the (001) Ni4ZnO5 surface in Immm (21.9 Å film) was studied in HSEsol (remark: not the ground state), where its magnetization M equals 0.80 Bohr magnetons per atom.
the (110) Cs2RbFeF6 surface in Fm-3m (13.0 Å film) was studied in EV93, where its magnetization M equals 0.50 Bohr magnetons per atom.
A film with its surfaces parallel to the (001) planes of Ti2Co (about 10 Å thick ({100} on the underlying cubic axes), with Zr for the outermost Ti) was studied in GGA-PBEsol, where its magnetization M equals 0.54 Bohr magnetons per atom.
A film with its surfaces parallel to the (11-20) planes of KRhF6 (about 8 Å thick) was studied in HSE, where its magnetization M equals 0.25 Bohr magnetons per atom.
Within r²SCAN, RbCrSe2 in R-3m is found to have a magnetization M of 0.75 Bohr magnetons per atom.
A two-dimensional structure of VSnS4 in P2/c (2 layers) was studied in r2SCAN+D3(BJ), where its magnetization M equals 0.17 Bohr magnetons per atom.
Within WC, the (100) Pt2NiZn surface in I4/mmm (7.8 Å film) is found to have a magnetization M of 0.22 Bohr magnetons per atom.
A two-dimensional structure of manganese ditelluride in P-3m1 (3 layers) was studied in r2SCAN+rVV10, where its magnetization M equals 1.04 Bohr magnetons per atom.
Within TASK, Cs2PuO2Br4 in C2/m is found to have a magnetization M of 0.22 Bohr magnetons per atom.
the (100) Rb2VCl3F surface in Immm (10.5 Å film) was studied in AM05 (remark: not the ground state), where its magnetization M equals 0.43 Bohr magnetons per atom.
the (010) HfMnO4 surface in P2/c (15.4 Å film) was studied in HISS (remark: not the ground state), where its magnetization M equals 0.50 Bohr magnetons per atom.
The (0001) surface of Rh4NiSi2 in R-3m (13.1 Å film) was studied in GGA-PBEsol, where its magnetization M equals 0.10 Bohr magnetons per atom.